- ordered Ga0.4Al0.6P (space group No. 160), +2.4% uniaxial strain along [11-20]: DFT (PBEsol) volume 20.6 Å³ per atom